DFT (r2SCAN) run on Ca5Pt4Ag in P4/mmm (remark: metallic, and in good metals electrons carry most of the heat) finished: bulk modulus divided by modulus of rigidity = 2.14, longitudinal sound velocity = 3.61 km/s, vt = 1.94 km/s, average speed of sound = 2.17 km/s, ΘD = 231 K, minimum lattice thermal conductivity = 0.54 W/mK
DFT (r2SCAN) run on CaMnCoGe2 in I-4m2 finished: imaginary dielectric function ε2 (interband only) at 3 eV = 15, imaginary dielectric function ε2 (interband only) at 5 eV = 7.6
DFT (r2SCAN) run on BaPdAg2Ga4 in R-3m finished: N(EF) = 0.41 per eV per atom
DFT (r2SCAN) run on Pb2P2O7 in P-1 finished: stiffness coefficient c24 = 8.9 GPa, stiffness coefficient c25 = 9.4 GPa, stiffness coefficient c26 = -0.6 GPa, stiffness coefficient c34 = -0.6 GPa, stiffness coefficient c35 = 16.8 GPa, stiffness coefficient c36 = 1.1 GPa
DFT (r2SCAN) run on LiAgAl2Se4 in I-4 finished: m*_DOS (electrons) = 0.22 m_e, effective density of states at the conduction band edge at 300 K = 2.5e+18 cm^-3, gap to the next-higher conduction band = 0.51 eV, hole mass = 2.1 m_e, m*_DOS,h = 5.0 m_e, effective density of states in the valence band at 300 K = 2.8e+20 cm^-3
DFT (r2SCAN) run on W11MoO36 in Pmmm finished: average electron effective mass = 0.40 m_e
DFT (r2SCAN) run on TiRh2Cu in Pmmn finished: Bader volume averaged over Ti sites = 8.9 Å3, Bader volume averaged over Rh sites = 17.0 Å3, Bader volume averaged over Cu sites = 11.2 Å3
r2SCAN+rVV10 run on C16H19NO2 in P2_1 finished: N-site Vzz = -11.9 ×10²¹ V/m², ηQ(N) = 0.09, modulus of the nitrogen nuclear quadrupole coupling e²Qq/h = 5.88 MHz, highest N NQR frequency = 4.54 MHz
DFT (r2SCAN) run on Rb2Cd3O4 in C2/c finished: average electron effective mass = 0.30 m_e
DFT (r2SCAN) run on ScRh2P2 in I4/mmm finished: imaginary dielectric function ε2 (interband only) at 3 eV = 11, imaginary dielectric function ε2 (interband only) at 5 eV = 8.2
r2SCAN+rVV10 run on KScGeSe3 in P2_1/m finished: K-site Vzz = -1.43 ×10²¹ V/m², ηQ(K) = 0.05, modulus of the potassium nuclear quadrupole coupling e²Qq/h = 2.09 MHz, highest K NQR frequency = 1.04 MHz, Sc-site Vzz = -0.34 ×10²¹ V/m², ηQ(Sc) = 0.34
DFT (r2SCAN) run on Ba4YPt3O12 in C2/m finished: stiffness coefficient c11 = 165 GPa, stiffness coefficient c12 = 65.0 GPa, stiffness coefficient c13 = 81.2 GPa, stiffness coefficient c22 = 169 GPa, stiffness coefficient c23 = 79.3 GPa, stiffness coefficient c33 = 216 GPa
DFT (r2SCAN) run on LaHfNi4Al2 in P-6m2 finished: reflectivity for light of wavelength 450 nm = 47 %, reflectivity for light of wavelength 550 nm = 53 %, reflectivity for light of wavelength 633 nm = 51 %, reflectivity for light of wavelength 650 nm = 51 %
DFT (r2SCAN) run on Gd4Al4O11 in P1 finished: average QTAIM charge of Gd = 2.07 e, average QTAIM charge of Al = 2.33 e, average QTAIM charge of O = -1.60 e
r2SCAN+rVV10 run on BiNiIn2S6 in P2_1/m finished: centroid of the occupied In 5s PDOS (E_VBM = 0) = -6.17 eV, 5p orbital population per In atom (occupied states) = 1.6, 3p orbital population per S atom (occupied states) = 4.6, centroid of the occupied S 3p PDOS (E_VBM = 0) = -2.48 eV
DFT (r2SCAN) run on Nb3Co8Pt in P3m1 finished: first-neighbor distance r(Co–Co) = 2.33 Å, shortest Nb–Co bond length = 2.74 Å, shortest Co–Pt bond length = 2.77 Å
DFT (r2SCAN) run on Y6IrSe3S2 in C2/m finished: average QTAIM charge of Y = 1.75 e, average QTAIM charge of Ir = -2.55 e, average QTAIM charge of Se = -1.53 e, average QTAIM charge of S = -1.68 e
DFT (r2SCAN) run on La5PdIn2 in Pbam finished: B0 = 35 GPa
DFT (r2SCAN) run on CaMg4Cu2 in P4_2/mnm finished: cell volume per atom = 20.9 Å^3/atom
DFT (r2SCAN) run on Ca2Pd3P3 in Immm finished: N(EF) = 0.26 per eV per atom
DFT (r2SCAN) run on NiAg2Zn3 in Cmmm finished: imaginary dielectric function ε2 (interband only) at 0.5 eV = 31, imaginary dielectric function ε2 (interband only) at 0.75 eV = 25, imaginary dielectric function ε2 (interband only) at 1 eV = 12, imaginary dielectric function ε2 (interband only) at 1.25 eV = 7.5, imaginary dielectric function ε2 (interband only) at 1.5 eV = 6.5, imaginary dielectric function ε2 (interband only) at 2 eV = 7.4
hybrid DFT (HSE06) run on Ba3SrSi8O8N8 in P1 finished: calculated smallest direct band-gap energy Eg,dir = 5.33 eV, calculated Eg^SOC = 5.33 eV
DFT (r2SCAN) run on VPd2Au5 in Pbam finished: modulus of the palladium nuclear quadrupole coupling e²Qq/h = 37.5 MHz, highest Pd NQR frequency = 11.2 MHz
DFT (r2SCAN) run on TlNiMnSe3 in P2_1/m finished: Mn-site Vzz = 0.61 ×10²¹ V/m², ηQ(Mn) = 0.52, modulus of the manganese nuclear quadrupole coupling e²Qq/h = 4.89 MHz, highest Mn NQR frequency = 1.40 MHz